Simulation summary

[PBEsol] Si₅C₃Ge₂ (space group I4̄m2), +3.6% uniaxial strain parallel to [001]: lattice constant a = 3.267 angstrom, cell parameter along the c axis = 26.06 angstrom, volumetric mass density = 3.842 g cm⁻³, ⟨dNN⟩ = 2.017 angstrom, smallest first-neighbour distance of carbon = 1.925 angstrom, distance from C to its farthest first-shell neighbor = 1.950 angstrom
[PET-OMAD-S (machine-learned potential)] Heusler LuAu₂In (remark: without LO-TO splitting): highest Γ-point phonon frequency = 112 1/cm
[r2SCAN] MgSnSe2 (space group P4mm): calculated E_gap = 0.63 eV
[MACE-MPA-0 (machine-learned potential)] Mg₂CrO₄ (space group I4/mmm): average volume per atom = 10.9 Å³ per atom
[PBEsol] 51R-carborundum: lattice constant a = 3.078 angstrom, cell parameter along the c axis = 128.4 angstrom, volumetric mass density = 3.223 g cm⁻³, ⟨dNN⟩ = 1.885 angstrom, d_min(Si–any atom) = 1.884 angstrom; vs observed: a = 3.073, c = 128.18 Å (51R), density = 3.218 g/cm³ (51R, 300 K)
[PBEsol] Cu2HgSnS4 (space group I-42m): temperature of fusion (T_fus) = 861.8 K; vs observed: melting point = 845 °C, or 1118 K (tetragonal, congruent)
[rev-vdW-DF2] Lu2CH2 (space group I-4m2): conduction-band effective mass = 1.65 m_e
[PBEsol] HfPdS₄ (space group P2/m) (remark: doubtful: it includes the strain energy of another functional's geometry): formation energy from the elements = -0.85 eV per atom